Simulation summary

At the rev-vdW-DF2//r2SCAN+rVV10 level, the reaction SiH3* → SiH3(g) (desorption of a radical) at a surface Si atom on 3C-SiC(001)-2×1 with the rest of the surface covered by H (a neighbouring Si bears H, 1.52 nm² cell) (remark: not checked against measurements) shows an E$_{desorption}$ of 3.00 eV.

At the rev-vdW-DF2//r2SCAN+rVV10 level, the reaction Al(CH3)2* → AlCH3* + CH3(g) (desorption of a radical) at a surface P atom on otherwise clean InP(110) (1.47 nm² cell) (remark: not checked against measurements) shows an E$_{desorption}$ of 2.78 eV.

At the HSE06-D3(BJ)//r2SCAN+rVV10 level, the reaction Cl* → Cl(g) (desorption of a radical) at a surface In atom at the trench's edge on otherwise clean InAs(001)-β2(2×4) (a neighbouring As bears nothing, 2.96 nm² cell) (remark: not checked against measurements) shows an E$_{desorption}$ of 2.76 eV.

According to r2SCAN+rVV10, the reaction H* → H(g) (desorption of a radical) at a surface Ga atom on otherwise adsorbate-free GaP(110) surface (a neighbouring P bears nothing, 1.25 nm² cell) (remark: not checked against measurements) has an E$_{desorption}$ of 1.57 eV.

According to HSE06-D3(BJ)//r2SCAN+rVV10, the reaction C2H5* → C2H5(g) (desorption of a radical) at a surface As adatom on otherwise clean InAs(111)B-2×2 (a neighbouring As bears nothing, 1.92 nm² cell) (remark: not checked against measurements) has an E$_{desorption}$ of 0.94 eV.

At the RPBE//r2SCAN+rVV10 level, the reaction SiH3* → SiH3(g) (desorption of a radical) at a surface C atom on diamond(001)-2×1 with the rest of the surface covered by H (a neighbouring C bears H, 1.01 nm² cell) (remark: not checked against measurements) shows an E$_{desorption}$ of 2.79 eV.

According to HSE06-D3(BJ)//r2SCAN+rVV10, the reaction Al(CH3)2* → AlCH3* + CH3(g) (desorption of a radical) at a surface As atom on otherwise adsorbate-free AlAs(110) surface (1.36 nm² cell) (remark: not checked against measurements) has an E$_{desorption}$ of 3.09 eV.